| formula | symmetry | system | functional | remark | result | lab value |
|---|---|---|---|---|---|---|
| ordered TiSe0.5S0.5 | Pmm2 | biaxial ε∥ = +2.4%, (010) plane | LDA | - | energy relative to the unstrained cell 15.96 meV/atom; mean in-plane stress, positive in tension 7.200 GPa | - |
| WNbCo6 | P4/mmm | +3.6% biaxial strain in the (001) plane, other dimensions held | r²SCAN | - | energy relative to the unstrained cell 52.37 meV/atom; mean in-plane stress, positive in tension 18.88 GPa | - |
| CoTi | Pm-3m | on the lattice of CoFe | WC | - | net moment 0.00 μB/atom | - |
| SnSSe | C2/m | uniaxial strain ε = +1% along [010] | PBEsol+D3(BJ) | - | theoretical smallest direct gap 0.884 eV | - |
| B3AlP2Sb2 | Amm2 | - | PET-MAD-S 1.6 (machine-learned potential) | - | volume 16.7 Å³/atom | - |
| gallium arsenide | - | biaxial ε∥ = +1.5%, (001) plane | rSCAN | - | theoretical smallest direct gap 0.669 eV | unstrained GaAs (F-43m): band gap 1.42 eV (300 K, bulk) |
| In7GaTe4Se4 | Pm | - | LDA | doubtful: it includes the strain energy of another functional's geometry | energy of formation -0.38 eV/atom | - |
| CaMoO3 | Cmcm | -4.5% biaxial strain in the (001) plane, other dimensions held | GGA-PBEsol | - | density of states within about 0.2 eV of the Fermi level 0.379 states/eV per atom; mean in-plane stress, positive in tension -22.61 GPa | - |